DFT results

We ran DFT-PBEsol on Al4SiC4 [P63mc] (+2.25% uniaxial strain along [11-20]) and found that its strain energy per atom is 5.353 meV per atom and its uniaxial stress σ (positive in tension) is 6.701 GPa. We ran DFT-PBEsol on Hg2Zn2Se3Te [#8] (+1.2% (001) biaxial strain) and found that its strain energy per atom is 1.594 meV per atom and its avg. in-plane stress (+ = tension) is 0.786 GPa. We ran r²SCAN+D4 on wurtzite CdO [P63mc] (+4.5% biaxial strain in the (10-10) plane) and found that its strain energy per atom is 11.73 meV per atom and its avg. in-plane stress (+ = tension) is 2.870 GPa. We ran SevenNet-0 (machine-learned potential) on D03 Fe3Al ((001) plane strained biaxially by +2%, remaining dimensions unchanged) and found that its strain energy per atom is 8.438 meV per atom and its avg. in-plane stress (+ = tension) is 5.460 GPa. We ran DFT-r2SCAN on HfZr2SiC4 [P3m1] (+1.5% biaxial strain in the (11-20) plane, other dimensions held) and found that its strain energy per atom is 7.505 meV per atom and its avg. in-plane stress (+ = tension) is 5.259 GPa. We ran MACE-MPA-0 (machine-learned potential) on Ga2PSb [#160] ((0001) plane strained biaxially by +2.4%, remaining dimensions unchanged) and found that its strain energy per atom is 11.71 meV per atom and its avg. in-plane stress (+ = tension) is 2.970 GPa. When open-framework Si (Si24) ((010) plane strained biaxially by +1%, remaining dimensions unchanged) is calculated with DFT-PBEsol, the strain energy per atom is 2.398 meV per atom and the avg. in-plane stress (+ = tension) is 1.806 GPa. When InAlP2 [#115] (+1.5% (100) biaxial strain) is calculated with PET-MAD-S 1.6 (machine-learned potential), the strain energy per atom is 4.566 meV per atom and the avg. in-plane stress (+ = tension) is 2.114 GPa. We ran PBEsol+D3 on RbPbTlBr6 [#149] (+1.5% (11-20) biaxial strain) (remark: doubtful: it relaxed to a cell whose proportions differ from the given one's by over 8%) and found that its strain energy per atom is 0.210 meV per atom and its avg. in-plane stress (+ = tension) is 0.083 GPa. When Sn7Se5Te2 [#166] (applied [11-20]–[0001] shear of +2.25%) is calculated with SevenNet-0 (machine-learned potential), the strain energy per atom is 1.279 meV per atom and the shear stress σs is 0.748 GPa. We ran optPBE-vdW on ZnCd2C3N6 [#12] ((010) plane strained biaxially by +2%, remaining dimensions unchanged) and found that its strain energy per atom is 7.685 meV per atom and its avg. in-plane stress (+ = tension) is 4.764 GPa. We ran PET-OMat-S (machine-learned potential) on CaO2 [#15] ((001) plane strained biaxially by -4.5%, remaining dimensions unchanged) and found that its strain energy per atom is 39.41 meV per atom and its avg. in-plane stress (+ = tension) is -12.06 GPa. When W2MoS6 [#8] (+1.2% (001) biaxial strain) is calculated with PET-OMat-S+D3(BJ) (machine-learned potential), the strain energy per atom is 2.139 meV per atom and the avg. in-plane stress (+ = tension) is 1.571 GPa. We ran PET-OMAD-S (machine-learned potential) on SnGe3C2 [#156] (-1.6% (0001) biaxial strain) and found that its strain energy per atom is 5.810 meV per atom and its avg. in-plane stress (+ = tension) is -3.558 GPa. We ran PET-OMat-S (machine-learned potential) on Li4SrSb2 [#166] (applied [1-100]–[0001] shear of +1.5%) and found that its strain energy per atom is 0.312 meV per atom and its shear stress σs is 0.294 GPa. When Sr2Bi2O7 [Imma] (-2.4% uniaxial strain along [001]) is calculated with DFT-PBEsol, the strain energy per atom is 4.319 meV per atom and the uniaxial stress σ (positive in tension) is -3.846 GPa. We ran DFT (LDA) on Mg5Se2Te3 [#119] (under uniaxial strain of +1.6% in the [001] direction) and found that its strain energy per atom is 0.576 meV per atom and its uniaxial stress σ (positive in tension) is 0.381 GPa. When Pb5Se4Te [#12] (under uniaxial strain of +1.5% in the [001] direction) is calculated with SevenNet-0 (machine-learned potential), the strain energy per atom is 0.648 meV per atom and the uniaxial stress σ (positive in tension) is 0.443 GPa. We ran DFT-r2SCAN on PbSnSSe [#160] (+1.6% (0001) biaxial strain) and found that its strain energy per atom is 2.948 meV per atom and its avg. in-plane stress (+ = tension) is 1.139 GPa. We ran DFT-r2SCAN on KRb3Cl4F4 [Amm2] (+5.4% shear strain between [001] and [100]) and found that its strain energy per atom is 0.888 meV per atom and its shear stress σs is 0.221 GPa. When Sr3Al2As3P [C2] (-1.2% uniaxial strain along [100]) is calculated with BEEF-vdW, the strain energy per atom is 0.893 meV per atom and the uniaxial stress σ (positive in tension) is -0.852 GPa. When LiSr2AgO4 [#123] (under uniaxial strain of -1.5% in the [001] direction) is calculated with DFT-r2SCAN, the strain energy per atom is 1.599 meV per atom and the uniaxial stress σ (positive in tension) is -2.484 GPa. When cubic antiperovskite Mg3NSb (+1.6% (001) biaxial strain) is calculated with DFT-r2SCAN, the strain energy per atom is 4.464 meV per atom and the avg. in-plane stress (+ = tension) is 2.669 GPa. We ran DFT-r2SCAN on BeCdSi2As4 [#82] (under uniaxial strain of -2.25% in the [001] direction) and found that its strain energy per atom is 2.747 meV per atom and its uniaxial stress σ (positive in tension) is -1.786 GPa. When Pd3Ag [#221] (-1.5% (001) biaxial strain) is calculated with MACE-MPA-0 (machine-learned potential), the strain energy per atom is 2.794 meV per atom and the avg. in-plane stress (+ = tension) is -1.959 GPa. We ran r²SCAN+rVV10 on BaCu2GeSe4 [#23] (-0.75% (001) biaxial strain) and found that its strain energy per atom is 0.698 meV per atom and its avg. in-plane stress (+ = tension) is -0.586 GPa. We ran AM05 on InGa3As4 [#25] (-1% (010) biaxial strain) and found that its strain energy per atom is 2.052 meV per atom and its avg. in-plane stress (+ = tension) is -1.363 GPa. When antifluorite Mg2Si (+1% (110) biaxial strain) is calculated with SevenNet-0+D3(BJ) (machine-learned potential), the strain energy per atom is 1.282 meV per atom and the avg. in-plane stress (+ = tension) is 0.978 GPa. When KSrRhF6 [#149] ((11-20) plane strained biaxially by +1.5%, remaining dimensions unchanged) is calculated with DFT (LDA), the strain energy per atom is 2.995 meV per atom and the avg. in-plane stress (+ = tension) is 1.981 GPa. We ran rVV10 on TiZrSnS6 [#8] (+1.6% (001) biaxial strain) and found that its strain energy per atom is 2.948 meV per atom and its avg. in-plane stress (+ = tension) is 1.272 GPa. We ran r²SCAN+D3(BJ) on P [#38] (-1% (001) biaxial strain) and found that its strain energy per atom is 1.669 meV per atom and its avg. in-plane stress (+ = tension) is -1.238 GPa. When RhAl3S6 [#148] (under uniaxial strain of +1.6% in the [0001] direction) is calculated with r²SCAN+SOC, the strain energy per atom is 1.586 meV per atom and the uniaxial stress σ (positive in tension) is 1.832 GPa.